When a sheet of Ga4TeSeS2 (+0.75% uniaxial strain along a shortest lattice vector) is calculated with MS2 (remark: doubtful), the ionization potential is 5.8 eV.